First-principles data

crystal; system; method; remark; result
the aqueous cleavage of the Si-Ge bond of Si(GeH3)(OH)2-GeH3 (a cluster model of SiGe) by water; 2 further explicit waters, in pure water, associative path; PBE0-D3(BJ)/SMD//B3LYP-D4; "this method missed its lab check; the change with temperature is unreliable; ωB97M-V's barriers for Ge and SiGe are far above those from measured etch rates"; "log10 of the Eyring rate per bond in s⁻¹ (80 °C, in pure water) 0.7; log10 of the Eyring rate per bond in s⁻¹ (160 °C, in pure water) 1.5"
aqueous etching of the Hf-O bond in a Hf(OH)3-OY(OH)2(H2O) cluster modelling doped or mixed HfO2 by anionic HF2⁻; 3 additional explicit water molecules, 1 M etchant, pathway in which the metal first binds the incoming group; PBE0-D3(BJ)/SMD//B3LYP-D4; "this method missed its lab check; the change with temperature is unreliable; the metal has fewer neighbors than in many solids, so may react far more easily than its film; the metal may hold too few waters; ωB97M-V's barriers on metals are below measured ones; forms with a further bridge, which can be much lower, were left out"; log10 of the Eyring rate per bond in s⁻¹ (80 °C, 1 mol/L of etchant) 2.1
aqueous cleavage of the Si-O bond of Si(SiH3)3-OH (a cluster model of silicon) by F⁻; explicit solvation by 3 further H2O, 1 mol dm⁻³ etchant, by an associative mechanism; LC-ωPBE-D3(BJ)/SMD//B3LYP-D4; "this method missed its lab check; rough, as its top isn't a saddle"; log10 of the Eyring rate per bond in s⁻¹ (25 °C, 1 mol/L of etchant) -3.2
aqueous cleavage of the Si-Si bond of SiHF-Si on an edge of a ten-atom cage cut from silicon and capped with H, as on a (100) face (a cluster model of silicon) by acid hydrolysis with H3O⁺; explicit solvation by 3 further H2O, 1 mol dm⁻³ etchant, by an associative mechanism; r2SCAN-D4/SMD//B3LYP-D4; "this method missed its lab check; the change with temperature is unreliable; probably too high, as the hydronium must stay beside the bond"; "log10 of the Eyring rate per bond in s⁻¹ (80 °C, 1 mol/L of etchant) -10.8; log10 of the Eyring rate per bond in s⁻¹ (160 °C, 1 mol/L of etchant) -8.5"
W-O bond breaking by HF(aq) in WO3 modeled as a WO2(OH)-OWO2OH cluster; no additional explicit H2O molecules, 1 mol/L etchant, path in which the incoming group first binds to the metal; PBE0-D3(BJ)/SMD//B3LYP-D4; "this method missed its lab check; the change with temperature is unreliable; the metal has fewer neighbors than in many solids, so may react far more easily than its film; the metal may hold too few waters; ωB97M-V's barriers on metals are below measured ones; forms with a further bridge, which can be much lower, were left out"; log10 of the Eyring rate per bond in s⁻¹ (80 °C, 1 mol/L of etchant) 6.3
Ge-O bond breaking by H3PO4(aq) in GeO2 modeled as a Ge(OH)3-OGe(OH)3 cluster; no added explicit water, 1 mol L⁻¹ etchant, associative reaction path; ωB97M-V/C-PCM//B3LYP-D4; "this method missed its lab check; the change with temperature is unreliable"; "log10 of the Eyring rate per bond in s⁻¹ (80 °C, 1 mol/L of etchant) 8.1; log10 of the Eyring rate per bond in s⁻¹ (160 °C, 1 mol/L of etchant) 7.2"
oxidative attack of aqueous HO2⁻ on the Si–Ge bond of the Si(GeH3)(OH)2–GeH3 cluster model of SiGe; cluster-continuum, 1 added explicit waters, etchant at 1 M, stepwise oxidative path; ωB97M-V/C-PCM//B3LYP-D4; "this method missed its lab check; the change with temperature is unreliable; with so few waters the barrier may be far off; ωB97M-V's barriers for Ge and SiGe are far above those from measured etch rates"; log10 of the Eyring rate per bond in s⁻¹ (80 °C, 1 mol/L of etchant) 9.6
aqueous cleavage of the Si-O bond of Si(OH)2F-OH by two HF; 1 M pre-complexed etchant, +3 explicit H2O, associative route; r2SCAN-D4/SMD//B3LYP-D4; "this method missed its lab check; the change with temperature is unreliable"; log10 of the Eyring rate per bond in s⁻¹ (80 °C, 1 mol/L of preassociated etchant) 6.0